DFT results

Within r2SCAN+U, orthorhombic Ca$_{2}$Cu$_{3}$O$_{5}$ (Immm) is found to have an E$_{form}$ of -1.76 eV atom⁻¹.